{"formula": "amorphous SiO2 with 4.1 OH per nm²", "case": "reaction Ru(chd)(CO)3 → Ru(chd)(CO)2* + CO (Ru(chd)(CO)3 = tricarbonyl(1,3-cyclohexadiene)ruthenium) at a full inhibitor layer of butylphosphonic acid (bound by BuPO3H2 + OH* → PC4H10O3* + H2O; 3.4 per nm²), less one molecule per cell,, 1.45 nm² cell, gas at 10 Pa", "xc": "transition-state theory on rev-vdW-DF2//r2SCAN+rVV10", "remark": "not checked against measurements; from a constrained structure, not a true saddle; one patch of a glass that a learned potential made; the slab has a lower form; with estimated vibrations", "log10[k(250 °C)/s⁻¹] for the adsorbed precursor state reacting": -8.0}